DFT results

SmCo4C in P6/mmm by DFT-PBE -> energy of formation -0.12 eV/atom
Si5Ge3 in P-43m by SevenNet-0 (machine-learned potential) -> energy of formation -0.01 eV/atom
AlB3N2Sb2 in Pmm2 by PET-OMAD-S (machine-learned potential) (remark: doubtful: it includes the strain energy of another functional's geometry) -> energy of formation 0.33 eV/atom
MnOsPtGa in F-43m by PET-OMat-S (machine-learned potential) (remark: not the ground state) -> energy of formation -0.19 eV/atom
Mg2Ag3In3 in P-6m2 by DFT-PBE -> energy of formation -0.09 eV/atom
Li2FeO3 in C2/m by DFT-PBEsol -> energy of formation -1.81 eV/atom
MgLi in R-3m by SevenNet-l3i5 (machine-learned potential) -> energy of formation -0.02 eV/atom
MoNi in P4/mmm by DFT-PBE -> energy of formation 0.09 eV/atom
Lu8O8STe3 in P4/mmm by MACE-MPA-0 (machine-learned potential) -> energy of formation -3.09 eV/atom
CdZnAl4O8 in F-43m by DFT-PBE (remark: doubtful: it includes the strain energy of another functional's geometry) -> energy of formation -2.46 eV/atom
Co2GeS2Se in P21 by DFT-PBEsol -> energy of formation -0.49 eV/atom
Y3Sc2InN6 in Cm by DFT-PBEsol -> energy of formation -1.57 eV/atom
TiWO5 in I4mm by DFT-r2SCAN -> energy of formation -2.57 eV/atom
PdCo3GeSi3 in Pm by DFT-PBE -> energy of formation -0.42 eV/atom
Fe3Co2Ni in P-3m1 by PET-OMat-S (machine-learned potential) -> energy of formation -0.01 eV/atom
VCoP in Pnma by DFT-PBE -> energy of formation -0.85 eV/atom